First-principles data

With r2SCAN, we obtain for LaAgCdSb2 [P3m1] (+4.5% shear strain between [11-20] and [1-100]) (remark: without LO-TO splitting) a highest zone-center phonon frequency of 143 cm-1.
Calculations on SnSi4Ge2C [Pm] with PET-OMAD-S (machine-learned potential) (remark: without LO-TO splitting) yield a highest zone-center phonon frequency of 734 cm-1.
Calculations on strontium platinum germanide (SrPtGe3) [No. 107] with BEEF-vdW (remark: without LO-TO splitting) yield a highest zone-center phonon frequency of 207 cm-1.
With GFN1-xTB (tight binding), we obtain for lead tin selenide (Pb3SnSe4) [No. 123] (remark: without LO-TO splitting) a highest zone-center phonon frequency of 181 cm-1.
With r2SCAN, we obtain for rubidium niobium selenide (RbNbSe3) [No. 36] (biaxially strained by +2% in the (001) plane) (remark: without LO-TO splitting) a highest zone-center phonon frequency of 325 cm-1.
Calculations on LiY4Zn2Al intermetallic [No. 166] with PBEsol (remark: without LO-TO splitting) yield a highest zone-center phonon frequency of 319 cm-1.
With GFN1-xTB (tight binding), we obtain for Ga5PAs4 [No. 119] (under biaxial strain of +1.6% in the (001) plane, other dimensions fixed) (remark: without LO-TO splitting) a highest zone-center phonon frequency of 299 cm-1.
With r2SCAN, we obtain for TiNbAu intermetallic [No. 129] (under uniaxial strain of +2.4% in the [100] direction, other dimensions fixed) (remark: without LO-TO splitting) a highest zone-center phonon frequency of 236 cm-1.